crystal, space group, functional, "e-ph-limited resistivity at room temperature, minimised over current direction [micro-ohm cm]", ratio of the largest to the smallest principal resistivity, "resistivity due to phonon scattering at 77 K, calculated with Ziman's formula [micro-ohm cm]", temperature coefficient of the phonon-limited resistivity at room temperature [% per K], electron momentum relaxation time at room temperature (Drude model) [fs], plasma frequency (PBEsol) [eV]
Ti2PTe2, R-3m, PBEsol, 36.56, 1.94, 5.53, 0.38, 10.2, 3.31